{"compound": "Hf2TiCoV4Ge4", "space_group": "Amm2, #38", "system": "at 15 GPa", "method": "PBEsol", "remark": "without LO-TO splitting", "ω_max(Γ) [1/cm]": 384}
{"compound": "ordered Mg0.75Cd0.25S", "space_group": "P-43m, #215", "system": "-2.25% uniaxial strain along [001]", "method": "PBEsol", "remark": "without LO-TO splitting", "ω_max(Γ) [1/cm]": 344}
{"compound": "Ti2Al", "space_group": "P63/mmc", "method": "PBEsol", "remark": "without LO-TO splitting", "ω_max(Γ) [1/cm]": 359}
{"compound": "Al2GeS", "space_group": "I-42d, #122", "system": "-0.5% biaxial strain in the (110) plane", "method": "LDA", "remark": "without LO-TO splitting", "ω_max(Γ) [1/cm]": 399}